First-principles data

With DFT (PBEsol), we obtain for CaAg3Ga2 (Cmmm) (+2% biaxial strain in the (001) plane) (remark: doubtful) an energy relative to the unstrained structure of 6.105 meV atom⁻¹.

With BEEF-vdW, we obtain for HgZn₂CdSSe₃ (Cm, no. 8) ((001) plane strained biaxially by -0.75%) an energy relative to the unstrained structure of 0.749 meV atom⁻¹ and a half-trace of the in-plane stress tensor (compression negative) of -0.499 GPa.

Calculations on Ga₂AlSb₃ (I4̄m2, no. 119) (under uniaxial strain of +1.2% in the [100] direction) with r2SCAN meta-GGA yield an energy relative to the unstrained structure of 1.087 meV atom⁻¹ and a uniaxial stress σ (positive in tension) of 1.023 GPa.

With PET-OMat-S (machine-learned potential), we obtain for zinc-blende cadmium(II) telluride (under uniaxial strain of +1.5% in the [110] direction) an energy relative to the unstrained structure of 0.914 meV atom⁻¹ and a uniaxial stress σ (positive in tension) of 0.542 GPa.

With r2SCAN+rVV10, we obtain for InAlO₃ (R3m, no. 160) (under uniaxial strain of +0.5% in the [112̄0] direction) an energy relative to the unstrained structure of 0.163 meV atom⁻¹ and a uniaxial stress σ (positive in tension) of 1.085 GPa.

Calculations on Mg3BN3 (P63/mmc) (-0.75% biaxial strain in the (0001) plane) with r2SCAN+rVV10 yield an energy relative to the unstrained structure of 1.162 meV atom⁻¹ and a half-trace of the in-plane stress tensor (compression negative) of -1.841 GPa.

With DFT-LDA, we obtain for PbSnSSe (R3m, no. 160) (under uniaxial strain of -0.8% in the [11̄00] direction) an energy relative to the unstrained structure of 0.338 meV atom⁻¹ and a uniaxial stress σ (positive in tension) of -0.499 GPa.

Calculations on 1T-hafnium(IV) sulfide (P3̄m1, no. 164) ((0001) plane strained biaxially by +1%) with rev-vdW-DF2 yield an energy relative to the unstrained structure of 2.121 meV atom⁻¹ and a half-trace of the in-plane stress tensor (compression negative) of 1.593 GPa.

Calculations on ordered Ga₀.₅Al₀.₅P (R3m, no. 160) ((0001) plane strained biaxially by +0.75%) with r2SCAN+D3(BJ) yield an energy relative to the unstrained structure of 1.410 meV atom⁻¹ and a half-trace of the in-plane stress tensor (compression negative) of 1.532 GPa.

With PET-MAD-S 1.6 (machine-learned potential), we obtain for Ga3AlN4 (I-42m) (+2.4% biaxial strain in the (001) plane) an energy relative to the unstrained structure of 10.47 meV atom⁻¹ and a half-trace of the in-plane stress tensor (compression negative) of 6.121 GPa.

Calculations on kesterite Ag₂ZnSnTe₄ ((001) plane strained biaxially by +0.75%) with r2SCAN meta-GGA yield an energy relative to the unstrained structure of 0.483 meV atom⁻¹ and a half-trace of the in-plane stress tensor (compression negative) of 0.317 GPa.

With r2SCAN meta-GGA, we obtain for Mg2Si (Fm-3m) (+2% biaxial strain in the (111) plane) an energy relative to the unstrained structure of 7.123 meV atom⁻¹ and a half-trace of the in-plane stress tensor (compression negative) of 2.603 GPa.